Simulation summary

ωB97M-V/SMD//B3LYP-D4 predicts that aqueous Si–N cleavage of the Si(NHSiH₃)₂(NH₂)-NHSiH₃ cluster model of SiN_x with water as the reactant and H₃PO₄ as the promoter (3 extra explicit H2O, [etchant] = 1 M, associative pathway) (remark: this method missed its lab check; probably overstates the barrier, as another protonated group would leave first; another path, with a much lower barrier, may be taken instead; ωB97M-V's Si-N barriers are far below those from measured etch rates) has a ΔG‡ component at 25 °C from the electronic energy in vacuum of 88.4 kJ mol⁻¹, a contribution of implicit solvation to the free energy of activation at 25 °C of -32.1 kJ mol⁻¹, a ZPE contribution to ΔG‡ at 25 °C of -4.3 kJ mol⁻¹, a thermal enthalpy contribution to the Gibbs free energy of activation at 25 °C of -0.5 kJ mol⁻¹ and an entropic barrier −TΔS‡ at 25 °C of 0.5 kJ mol⁻¹.
ωB97M-V/SMD//B3LYP-D4 predicts that Ge–Si oxidation by H₂O₂(aq) in SiGe modeled as the Ge(OH)₃-SiH₃ cluster (3 additional explicit water molecules, 1 M etchant, stepwise oxidation) (remark: this method missed its lab check; ωB97M-V's barriers for Ge and SiGe are far above those from measured etch rates) has a ΔG‡ component at 25 °C from the electronic energy in vacuum of 134.2 kJ mol⁻¹, a contribution of implicit solvation to the free energy of activation at 25 °C of -23.6 kJ mol⁻¹, a ZPE contribution to ΔG‡ at 25 °C of -11.6 kJ mol⁻¹, a thermal enthalpy contribution to the Gibbs free energy of activation at 25 °C of 2.6 kJ mol⁻¹ and an entropic barrier −TΔS‡ at 25 °C of -4.3 kJ mol⁻¹.